When monoclinic AsSSe₂Tl₃ (Cm) is calculated with GGA-PBEsol, the hole conductivity effective mass (directional harmonic mean) is 0.286 m_0 and the alloy formation enthalpy from the R3m parent compounds Tl₃AsSe₃ and Tl₃AsS₃ is 1.942 meV/atom.